First-principles data

ZrTiCu (P4/mmm) was studied in DFT-r2SCAN, where its absorptive part of the interband relative permittivity at 0.5 eV equals 71, its absorptive part of the interband relative permittivity at 0.75 eV equals 57, its absorptive part of the interband relative permittivity at 1 eV equals 40, its absorptive part of the interband relative permittivity at 1.25 eV equals 35, its absorptive part of the interband relative permittivity at 1.5 eV equals 36 and its absorptive part of the interband relative permittivity at 2 eV equals 26.